DFT results

Within vdW-DF-C09, C4H12AgN2O6 (C2/c) is found to have a density of electronic states g(E) within roughly 0.4 eV on either side of the Fermi level of 0.107 states/eV per atom.
Li6TaBiO8 (Fmm2) (-1% uniaxial strain along [010]) was studied in PBEsol, where its volume equals 9.7 Å³/atom.
Within r2SCAN, In3BAs2Sb2 (P3m1) is found to have a volume of 28.1 Å³/atom.
Within SCAN, Be2GeSiBi4 (I-4) is found to have a density of electronic states g(E) within roughly 0.2 eV on either side of the Fermi level of 0.049 states/eV per atom.
Within r2SCAN+rVV10, CaAg2C2O6 (P-3) (remark: doubtful) is found to have a directional harmonic mean hole mass ⟨1/m_h*⟩⁻¹ of 2.243 m0.
Within HSE06, TiSiO4 (titanium orthosilicate) (F-43m) is found to have a theoretical electronic band gap of 5.95 eV.
Cd3Hg2Se2Te3 (Cm) (+0.8% biaxial strain in the (001) plane) was studied in Stillinger-Weber (force field), where its volume equals 31.7 Å³/atom.
Sc4In3N7 (I4/mmm) (I4/mmm order with 57% unlike pairs) was studied in PBEsol, where its ΔH_f equals -1.08 eV/atom.
Zr4RuAu (P4/mmm) was studied in rMS-RPBEl, where its volume equals 20.1 Å³/atom.
Within PBEsol, Au2ZnSiS4 (I-4) (remark: doubtful) is found to have a directional harmonic mean hole mass ⟨1/m_h*⟩⁻¹ of 0.875 m0.
LiNaAl2Se4 (Fmm2) was studied in M06-SX, where its theoretical electronic band gap equals 3.08 eV.
Within HSE06+D3(BJ), C2As2F12N2Te4 (P21/c) (at 4 GPa) is found to have a theoretical electronic band gap of 1.92 eV.